[HSE12s] CdBr2 (space group P63mc), sheet, 4 layers: E_vac − E_VBM = 8.21 eV